- TiN (Fm-3m), free-standing 1.2 nm thick (110) film, 8 atomic layers: r2SCAN DOS at E<sub>F</sub> 0.479 states/(eV atom)
- MoSi<sub>2</sub> (I4/mmm), freestanding [100]-oriented nanowire, 1.26 nm in diameter,, modeled as a periodic Mo<sub>10</sub>Si<sub>20</sub> cell of 30 atoms: RPBE on rescaled r2SCAN geometries DOS at E<sub>F</sub> 0.403 states/(eV atom)
- Al<sub>2</sub>Ca (Fd-3m), random vacancies on the Al sublattice, Al-site fraction 9%, overall site fraction 5.9/100: LDA on PBEsol geometries DOS at E<sub>F</sub> 0.54 states/(eV atom)
- amorphous TiAl, melt-quenched: LDA on PBEsol geometries (remark: a learned potential made the glass) DOS at E<sub>F</sub> 0.96 states/(eV atom), energy above the P4/mmm crystal 0.218 eV/atom
- Al<sub>3</sub>Sc (Pm-3m), random distribution of interstitial hydrogen, concentration of 5.8 per 100 lattice sites, starting from the MLIP-selected site: r2SCAN on PBEsol geometries (remark: the interstitials may not be on their most stable site) DOS at E<sub>F</sub> 0.30 states/(eV atom)
- Mo (Im-3m), Si randomly substituted for Mo, N<sub>defects</sub>/N<sub>sites</sub> = 6.0/100: r2SCAN on PBEsol geometries DOS at E<sub>F</sub> 0.52 states/(eV atom)
- Cu (Fm-3m), free-standing (111) slab, 1.24 nm thick,, slab of 6 atomic layers, ordered O adlayer (9 atoms/nm²) on the top surface: PBEsol on rescaled r2SCAN geometries (remark: functionals differ widely on its moments) DOS(E<sub>F</sub>) normalised by the number of atoms in the conductor 0.361 states/(eV atom)
- IrAl (Pm-3m), free-standing (100) slab, 0.75 nm thick,, 5-layer slab, Al-terminated on both sides: PBEsol + non-self-consistent spin-orbit coupling on rescaled r2SCAN geometries (remark: run without spin, though it may be magnetic) DOS at E<sub>F</sub> 0.802 states/(eV atom)
- Au (Fm-3m), free-standing (110) slab, 3.06 nm thick,, 21 monolayers: PBEsol on rescaled r2SCAN geometries DOS at E<sub>F</sub> 0.315 states/(eV atom)
- CoSi2 (Fm-3m), free-standing 0.61 nm thick (111) film, 6 atomic layers, both faces Si-terminated and cut 0.77 Å above the next Co layer: RPBE on rescaled r2SCAN geometries DOS at E<sub>F</sub> 0.566 states/(eV atom)
- Ir (Fm-3m), free-standing 0.44 nm thick (111) film, 2 atomic layers: PBEsol + non-self-consistent spin-orbit coupling on rescaled r2SCAN geometries DOS at E<sub>F</sub> 1.46 states/(eV atom)
- Rh (Fm-3m), free-standing (111) slab, 1.76 nm thick,, 8 monolayers: r2SCAN (remark: the relaxation wasn't fully converged; magnetic here, unlike the bulk, perhaps spuriously; its moments are unsure; functionals differ widely on its moments) DOS at E<sub>F</sub> 1.36 states/(eV atom)